Simulation summary

PBEsol0 gives tetragonal LaLuAl2O6 (I-42m) a theoretical VBM–CBM gap of 6.0 eV.